[r2SCAN on HSE06 geometries] zinc blende carborundum, point defect N_i, 3C polytype, charge +2, spin 1/2, about C2v symmetry, nucleus: Si with 4 C at 1.86 to 1.89 Å, 4.38 Å from the atom with the most spin, mean of 4 alike (remark: the isotropic part lacks core polarization): isotropic ²⁹Si hyperfine coupling a = -6.18 MHz, axial ²⁹Si hyperfine coupling b (A∥ = a + 2b) = -1.16 MHz
[r2SCAN on HSE06 geometries] diamond cubic Si (Fd-3m), Pt on Si's site next to interstitial O, charge +1, spin 1/2, about Cs symmetry, nucleus: Si with 1 Pt at 2.33 Å and 3 Si at 2.35 to 2.37 Å, 2.33 Å from the atom with the most spin (remark: probably depends on the cell's size; the isotropic part lacks core polarization): isotropic ²⁹Si hyperfine coupling a = -25.3 MHz, axial ²⁹Si hyperfine coupling b (A∥ = a + 2b) = -13.4 MHz
[PBEsol on HSE06 geometries] beta-trisilicon tetranitride (#176), point defect Ti_i, charge +2, spin 1, about S6 symmetry, nucleus: Si with 4 N at 1.72 to 1.78 Å, 3.47 Å from the atom with the most spin, mean of 6 alike (remark: the isotropic part lacks core polarization): isotropic ²⁹Si hyperfine coupling a = -6.84 MHz, axial ²⁹Si hyperfine coupling b (A∥ = a + 2b) = -0.48 MHz
[r2SCAN on HSE06 geometries] alpha-quartz SiO2 (P3221), interstitial F, charge 0, spin 1/2, about C1 symmetry, nucleus: Si with 1 F at 1.62 Å and 4 O at 1.62 to 2.04 Å, 2.04 Å from the atom with the most spin (remark: the isotropic part lacks core polarization): isotropic ²⁹Si hyperfine coupling a = 10.2 MHz, axial ²⁹Si hyperfine coupling b (A∥ = a + 2b) = -0.51 MHz